Computed values

We ran ωB97M-V/SMD//B3LYP-D4 on the aqueous cleavage of the Si-C bond of Si(OH)3-CH2Si(OH)3 (a cluster model of SiC or SiCO) by acid hydrolysis with H3O⁺ (3 further explicit waters, etchant at 1 mol/L, dissociative path) (remark: this method missed its lab check; no saddle was found, so a constrained structure stands in for it; probably too high, as the hydronium must stay beside the bond) and found that its G_rel of TS3 (Si–O formation + H transfer, 25 °C, zero at isolated reactants) is 155.3 kJ mol⁻¹.

We ran rev-vdW-DF2 on AlH* on Al/Cu-terminated θ-CuAl2(101) (remark: this method missed its lab check) and found that its formation energy from bulk Al and gaseous H2 is 0.07 eV.

We ran HSE06 on r²SCAN geometries on As substituting for Ga at the P core of a 90° Shockley partial in cubic GaP (space group F-43m) (Burgers vector 1/6⟨112⟩, line along ⟨110⟩, glide plane (111), core structure: glide set, with the double-period reconstruction, one defect per 15.4 Å of line) (remark: not checked against measurements) and found that its most stable charge state at the dislocation core with the Fermi level at mid-gap is -2 e, its thermodynamically stable defect charge state in bulk, midgap Fermi level is 1 e, its charge transition level ε(+2/+1) in the bulk, relative to the VBM is 0.80 eV, its charge transition level ε(+1/0) in the bulk, relative to the VBM is 1.19 eV and its charge transition level ε(0/-1) in the bulk, relative to the VBM is 2.19 eV.

When the mean spectrum of 8 random O atoms in amorphous gallium-zinc oxide (1:2 Ga:Zn) (defect-free, quenched sample 1, 1 eV broadening, energy scale calibrated to ZnO's measured peak) is calculated with r²SCAN with a full core hole (remark: not checked against measurements; a learned potential made the glass), the O K-edge XAS cross section at the maximum of the sole peak is 1.07 Mb.

When an O atom (bonded to 2 In and 2 Zn; to 3 In without the defect; 2.61 Å from the defect) at an O vacancy with one H 2.3 Å away (charge -1; as H on metal; the missing O was bonded to 3 In and 1 Ga; the metals nearest to the vacant site are In at 1.9 Å, In at 1.9 Å, Ga at 2.1 Å, In at 2.6 Å and Ga at 3.6 Å) in amorphous InGaZnO4 is calculated with LAK on r²SCAN geometries (remark: such values missed their lab check; a learned potential made the glass; it may ionize in a larger cell; metals trap two of the electrons, and in HSE06 such forms are almost never as stable as charge +1), the oxygen-17 quadrupolar coupling C_Q is 4.88 MHz.

When an O atom (bonded to 2 In and 2 Zn; 3.40 Å from the defect) at interstitial H (charge -1; as a hydroxyl; nearest metals Zn at 2.4 Å, In at 2.8 Å, In at 2.9 Å, In at 3.0 Å and In at 3.1 Å) in amorphous indium-zinc oxide (2:1 In:Zn) is calculated with HSE06 on r²SCAN geometries (remark: such values missed their lab check; a learned potential made the glass; metals trap two of the electrons, and in HSE06 such forms are almost never as stable as charge +1), the oxygen-17 quadrupolar coupling C_Q is 3.35 MHz.

We ran PBE0-D3(BJ) on r²SCAN+rVV10 geometries on the reaction Nb-O + CH3OH → Nb-OCH3 + H-O of one molecule with one Nb-O bond in amorphous Nb2O5 (at one 1.83 Å bond picked as typical, with the attacked Nb bonded to 5 O, and the leaving O to 2 Nb at an angle of 136° to the bond) (remark: the same calculation in r2SCAN+rVV10 missed its lab check on reaction energies; a learned potential made the glass; other bonds change too; the search is unsure in glasses with a metal; the attacked bond doesn't fully break; includes a lasting rearrangement of the glass; the search may have missed a lower form) and found that its reaction energy ΔE referenced to the isolated molecule and the bare glass, negative if favorable is 0.15 eV.

We ran r²SCAN+rVV10 on a bilayer of GaSe-type Ga2SeTe (Se-Ga-Ga-Te from the bottom) in AbbA BccB stacking (sites lettered from the bottom, anions in capitals) (remark: not checked against measurements) and found that its ΔV (top vacuum − bottom vacuum) is 655.9 mV and its electron transfer from the bottom layer to the top layer is 2.03 ×10¹² cm⁻².